Formula	Symmetry	Functional	E_f [eV per atom]
PbCoS2O8	No. 12	r²SCAN+U	-1.61
Pt3Y5	No. 193	DFT-r2SCAN	-1.05
CrNiBiO5	No. 2	r²SCAN+U	-1.54
CuUP2	No. 139	DFT-r2SCAN	-0.80
UBaNaCl6	No. 163	r²SCAN+U	-2.41
TaTi3N4	No. 221	DFT-r2SCAN	-1.73
C2H8CaN8O6	No. 15	r²SCAN+rVV10	-0.63
CdCe3K3S8	No. 12	r²SCAN+rVV10	-1.75